First-principles data

| compound | symmetry | method | remark | ΔH_mix relative to Ni6GaSi (P4/mmm) and Ni6AlSi (P4/mmm) [meV per atom] |
|---|---|---|---|---|
| ordered Ni6Al0.5Ga0.5Si | I4/mmm | DFT (PBEsol) | doubtful: it includes the strain energy of another functional's geometry | 1.128 |